C₃H₃N₇O₃ (space group No. 2) / HSE06+D3(BJ) / computed minimum direct energy gap: 4.333 eV / directionally averaged hole effective mass (harmonic mean): 3.713 m0
Ag₂As₂S₇ (space group No. 12), lattice fixed to that of Ag₂P₂S₇ / r2SCAN meta-GGA / computed energy band gap: 0.00 eV
TiV2AlC2 (space group P63/mmc) / DFT-LDA / V/N: 10.9 Å^3/atom
L10 VRh, [100] axis strained uniaxially by +1% / TASK / electronic DOS in a window of about ±0.2 eV centered on the Fermi energy: 1.017 states/eV per atom / average vF: 4.624 10⁵ m/s
Ta₂FeCu (space group No. 123) / r2SCAN-L / net magnetic moment μ: 0.26 μ_B/atom
V6AlSn (space group R-3) / r2SCAN meta-GGA / electronic DOS in a window of about ±0.4 eV centered on the Fermi energy: 1.365 states/eV per atom
ordered AlAs₀.₂₅Sb₀.₇₅ (space group No. 8), lattice fixed to that of Al₄PSb₃ / DFT (PBEsol) / computed minimum direct energy gap: 0.449 eV
Co₅PdNi₂ (space group No. 160), at 5 GPa / r2SCAN meta-GGA / V/N: 11.1 Å^3/atom
Cs₃NbO₄ (space group No. 44) / vdW-DF / computed energy band gap: 3.40 eV
GaAl3As2P2 (space group Pm) / vdW-DF2 (remark: doubtful) / directionally averaged hole effective mass (harmonic mean): 0.294 m0
MoH3F3 (space group R3m), at 12 GPa / evGW0@r2SCAN / computed minimum direct energy gap: 5.884 eV
CsCl-type indium monotelluride, at 6 GPa / r2SCAN meta-GGA / electronic DOS in a window of about ±0.2 eV centered on the Fermi energy: 0.549 states/eV per atom / average vF: 8.050 10⁵ m/s
CaPO₃ (space group No. 148) / DFT (PBEsol) / lowest zone-center optical phonon frequency (negative if imaginary): -319.7 cm⁻¹ / average high-frequency dielectric constant: 5.710 / absorption edge at α = 10 μm⁻¹: 2.563 eV / R at 589 nm: 22.31 % / optical constant n at 589 nm: 2.790 / extinction coefficient at 589 nm: 0.000
CoPt2NiAl4 (space group Cmmm) / r2SCAN meta-GGA / formation energy: -0.80 eV/atom
SrCoCuGe₂ (space group No. 119) / DFT (PBEsol) / formation energy: -0.36 eV/atom
Sn₆H₁₄O₅ (space group No. 5), at 3 GPa / rVV10 / V/N: 12.1 Å^3/atom